crystal, symmetry, case, functional, remark, result
PbSi2C3, P6_3mc, "B_C (next to 1 Si), 1-in-18 replacement", WC, doubtful, net μ_spin per cell 0.170 μB; highest spin magnetic moment among all atomic sites 0.041 μB
InGaN2, P-4m2, "neutral v_Ga, -0.5% biaxial epitaxial strain on (001) (ordered-phase indexing), 32-atom simulation cell", r2SCAN meta-GGA, -, net μ_spin per cell 3 μB; highest spin magnetic moment among all atomic sites 0.493 μB
Si5Ge7N16, P1, "neutral v_N (site 16 of 16), 28-atom host supercell", SCAN, doubtful, net μ_spin per cell 0.333 μB; highest spin magnetic moment among all atomic sites 0.093 μB
CdAlGaS4, P2, "Bi_Cd (site 2 of 2), 1-in-4 replacement", DFT (PBE), doubtful, net μ_spin per cell 0.184 μB; highest spin magnetic moment among all atomic sites 0.063 μB
InGa3As4, P-43m, "neutral v_Ga, 32-atom host supercell", DFT-LDA, "doubtful: the moment doesn't fit the electron count, so bands are partly filled on this k-mesh", net μ_spin per cell 1.457 μB; highest spin magnetic moment among all atomic sites 0.182 μB
Mg2GeSiO6, R3, "neutral Mg_Ge, 40-atom host supercell", revPBE, "doubtful: a missing or small moment may come from starting with too little spin, or none", net μ_spin per cell 0.000 μB; highest spin magnetic moment among all atomic sites 0.000 μB
hexagonal graphite (C), -, "Li_C (site 1 of 2), 2.08% Li doping", r2SCAN+rVV10, doubtful: the cell's symmetry or starting geometry may have kept it from a lower structure, net μ_spin per cell 3 μB; highest spin magnetic moment among all atomic sites 0.459 μB
In2SeS, P-6m2, "Si substituting for In (next to 1 In and 3 Se), under +0.8% of biaxial strain in the (0001) plane, 25% Si", DFT-LDA, doubtful, net μ_spin per cell 0.265 μB; highest spin magnetic moment among all atomic sites 0.062 μB
Sr2ZrTiO6, I4/m, "N_O (6-fold site), 16.7% N doping", DFT-LDA, -, net μ_spin per cell 1 μB; highest spin magnetic moment among all atomic sites 0.255 μB
SiGe5N8, Pm, "neutral v_N (site 1 of 8), 28-atom host supercell", PW91, doubtful, net μ_spin per cell 0.263 μB; highest spin magnetic moment among all atomic sites 0.055 μB
ZrTiS3Se, P3m1, "P substituting for Se, 1 in 4", rev-vdW-DF2, doubtful, net μ_spin per cell 0.268 μB; highest spin magnetic moment among all atomic sites 0.028 μB
MnSe, C2/m, "I_Se, +2% (11-20) epitaxial strain, dopant fraction 1/18", BLYP, doubtful, net μ_spin per cell 0.000 μB; highest spin magnetic moment among all atomic sites 4.272 μB
CoS2, Pa-3, "Se_S, 12.5% Se doping", r2SCAN meta-GGA, doubtful, net μ_spin per cell 4 μB
Al2PAs, R3m, "neutral P_i, -1% biaxial strain in the (0001) plane (cubic {111}), 28-atom supercell", DFT (PBE), "doubtful: the moment doesn't fit the electron count, so bands are partly filled on this k-mesh", net μ_spin per cell 0.865 μB; highest spin magnetic moment among all atomic sites 0.100 μB
ilmenite-type NiTiO3, -, "neutral v_Ni, 40-atom host supercell", DFT (PBEsol), not the ground state, net μ_spin per cell 12 μB; highest spin magnetic moment among all atomic sites 1.352 μB
tetragonal ZrO2, -, "neutral Li_i, 24-atom host supercell", r2SCAN+rVV10, doubtful, net μ_spin per cell 1 μB
In2Al3As5, C2, "neutral As vacancy (site 3 of 3), 40-atom cell", PBEsol+D3(BJ), doubtful, net μ_spin per cell 0.926 μB; highest spin magnetic moment among all atomic sites 0.060 μB
WMoSTe3, P3m1, "Nb_Mo, 1-in-4 replacement", DFT (PBE), doubtful, net μ_spin per cell 0.000 μB; highest spin magnetic moment among all atomic sites 0.000 μB
NaCuO2, C2/m, "F_O, 8.33% F doping", DFT (PBE), "doubtful: the moment doesn't fit the electron count, so bands are partly filled on this k-mesh", net μ_spin per cell 0.770 μB; highest spin magnetic moment among all atomic sites 0.204 μB
rutile-type NiF2, -, "S_F, -0.8% (001) epitaxial strain, dopant fraction 1/16", r2SCAN+rVV10, -, net μ_spin per cell 1 μB; highest spin magnetic moment among all atomic sites 1.700 μB
NbNiSi, F-43m, "Fe_Nb, 1-in-8 replacement", r2SCAN meta-GGA, -, net μ_spin per cell 4.764 μB; highest spin magnetic moment among all atomic sites 3.181 μB
In2GaAl3N6, Cm, "Hg_Al (site 3 of 3), 16.7% Hg doping", DFT (PBEsol), doubtful, net μ_spin per cell 0.097 μB; highest spin magnetic moment among all atomic sites 0.020 μB
Ge2SiN4, I-42d, "In_Ge, 12.5% In doping", DFT (PBEsol), -, net μ_spin per cell 1 μB; highest spin magnetic moment among all atomic sites 0.101 μB
HfSiO4, F-43m, "Al substituting for Si, 1 in 4", DFT (PBE), -, net μ_spin per cell 1 μB; highest spin magnetic moment among all atomic sites 0.157 μB